InGaZnO4 (P2/m), N on O's site, Ga and Zn ordered in rows, charge 0, spin 1/2, on the O site with 2 Ga and 2 Zn at a mean 2.03 Å, about Cs symmetry, nucleus: O with 2 Ga at 1.88 to 2.20 Å and 2 Zn at 1.97 to 1.98 Å, 2.77 Å from the atom with the most spin, mean of 2 alike; DD-PBE0 on HSE06 geometries; a_iso(¹⁷O) -15.1 MHz; A_dip(¹⁷O) (A∥ = A_iso + 2A_dip) -5.99 MHz; ¹⁷O nuclear quadrupole coupling e²Qq/h 2.85 MHz; Voronoi atomic spin population ρ 0.032 electrons